monocalcium aluminate (No. 11)
functional: HSE06 with spin-orbit coupling where it matters, at 300 K
electron density-of-states effective mass (HSE06): 0.75 m0

NdGaO3 (Pnma)
functional: HSE06 with spin-orbit coupling where it matters, at 300 K
remark: without spin-orbit coupling
electron density-of-states effective mass (HSE06): 0.46 m0

CdMgGe2P4 (No. 82), carriers: electrons
functional: HSE06 with spin-orbit coupling where it matters, at 300 K
electron density-of-states effective mass (HSE06): 0.74 m0

Ba8Zr3Sb4O24 (P-3m1), carriers: electrons
functional: HSE06 with spin-orbit coupling where it matters, at 300 K
electron density-of-states effective mass (HSE06): 2.11 m0

MgBaO2 (No. 63)
functional: HSE06 with spin-orbit coupling where it matters, at 300 K
electron density-of-states effective mass (HSE06): 0.63 m0

spinel MgRh2O4 (Fd-3m)
functional: HSE06 with spin-orbit coupling where it matters, at 300 K
electron density-of-states effective mass (HSE06): 2.05 m0

CaB2C6 (No. 42)
functional: HSE06 with spin-orbit coupling where it matters, at 300 K
electron density-of-states effective mass (HSE06): 0.55 m0

GaIn7O12 (No. 15)
functional: HSE06 with spin-orbit coupling where it matters, at 300 K
electron density-of-states effective mass (HSE06): 0.23 m0

Sc3YO6 (No. 206), carriers: electrons
functional: HSE06 with spin-orbit coupling where it matters, at 300 K
electron density-of-states effective mass (HSE06): 1.04 m0

AlInO3 (No. 194)
functional: HSE06 with spin-orbit coupling where it matters, at 300 K
electron density-of-states effective mass (HSE06): 0.30 m0

HgAg2SiO4 (No. 82)
functional: HSE06 with spin-orbit coupling where it matters, at 300 K
electron density-of-states effective mass (HSE06): 0.33 m0

scheelite-type barium tungstate
functional: HSE06 with spin-orbit coupling where it matters, at 300 K
electron density-of-states effective mass (HSE06): 3.75 m0